crystal; system; method; remark; r(Ge_attacked–Se_leaving) [angstrom]; distance between the attacked Ge and the S of the molecule [angstrom]; distance between the S of the molecule and the transferred H [angstrom]; interatomic distance between the departing Se and the migrating H [angstrom]
a-GeSe₂; reaction Ge-Se + H2S → Ge-SH + H-Se of one molecule with one Ge-Se bond, at one 2.36 Å bond picked as typical, with the attacked Ge bonded to 4 Se, and the leaving Se to 2 Ge at an angle of 102° to the bond, in the product; r²SCAN+rVV10; a learned potential made the glass; 3.07; 2.23; 4.58; 1.48